{"formula": "a-SiO2 with a surface OH coverage of 4.1 per nm²", "case": "reaction O-H* + Cu(hfac)2 → O-Cu(hfac)* + Hhfac (Cu(hfac)2 = bis(hexafluoroacetylacetonato)copper) at a full inhibitor layer of (dimethylamino)trimethylsilane (bound by SiMe3(NMe2) + H* → SiC3H9* + C2H7N; 2.8 per nm²), 1.45 nm² supercell", "xc": "optB88-vdW//r2SCAN+rVV10", "remark": "not checked against measurements; crowded by its periodic images; one patch of a glass that a learned potential made; the slab has a lower form", "activation barrier (from the adsorbed state) [eV]": 2.19}
{"formula": "a-HfO2 with a surface OH coverage of 6.7 per nm²", "case": "(cyclopentadienyl)tris(dimethylamido)hafnium adsorbed on a full inhibitor layer of octylphosphonic acid (bound by OctPO3H2 + OH* → PC8H17O3* + H* + H2O; 5.0 per nm²), less one molecule per cell,, 1.19 nm² supercell", "xc": "HSE06-D3(BJ)//r2SCAN+rVV10", "remark": "not checked against measurements; one patch of a glass that a learned potential made; the reference layer relaxed to a lower form", "molecular adsorption energy (negative if bound) [eV]": -0.74}
{"formula": "pristine TiN(100)", "case": "reaction MoCl5 → MoCl4* + Cl* at a full inhibitor layer of diethyl disulfide (bound by Et2S2 → 2 C2H5S*; 2.8 per nm²), 1.78 nm² supercell, gas pressure 10 Pa", "xc": "transition-state theory on rev-vdW-DF2//r2SCAN+rVV10", "remark": "not checked against measurements; from a constrained structure, not a true saddle; other bonds change too; the top may be a constrained point on the way into the layer; with estimated vibrations", "log10 of the reverse rate constant in s⁻¹ (400 °C)": 7.3}
{"formula": "bare W(110) surface", "case": "HfCl4 adsorbed on a full inhibitor layer of butylsilane (bound by SiH3(nBu) → SiC4H11* + ½ H2; 4.7 per nm²), 1.48 nm² supercell, gas pressure 10 Pa", "xc": "transition-state theory on r2SCAN+rVV10", "remark": "not checked against measurements; with estimated vibrations", "log10 of the equilibrium fractional coverage by the intact molecule, ignoring reactions (250 °C)": -10.0}